Y2Pt4Ga5 [Fmmm] by r²SCAN → bandgap calculated with spin–orbit coupling (SOC) 0.00 eV
Sc₂Pt₃Si₂ [Pbam] by r²SCAN → bandgap calculated with spin–orbit coupling (SOC) 0.00 eV